Calculated properties

substitutional C on the Si site near the SiO2/4H-SiC(11-20) interface, site with 1 C and 3 O neighbors in amorphous SiO2, 0.6 Å away from interface 2 by HISS (remark: one site in one model; the same calculation in HSE06 missed its lab check) -> thermodynamic transition level ε(+2/0) relative to the 4H-SiC valence band maximum 0.69 eV